DFT results

At the DFT-r2SCAN level, W on Ge's site in zinc-blende GeSi [F-43m] (ordered model, charge -2) shows a distance of the tungsten atom from its nominal lattice position of 0.00 Å.